DFT results

With PBEsol on HSE06 geometries, we obtain for As on Si's site next to interstitial C in diamond cubic Si [Fd-3m] (charge 0, spin 1/2, about Cs symmetry, nucleus: Si with 3 Si at 2.31 to 2.37 Å and 1 As at 2.34 Å, 3.36 Å from the atom with the most spin, mean of 2 alike) (remark: sensitive to the k-mesh; the isotropic part lacks core polarization) a ²⁹Si a_iso of -34.0 MHz and an anisotropic HF interaction constant b for ²⁹Si (defined by A∥ = a + 2b) of -3.54 MHz.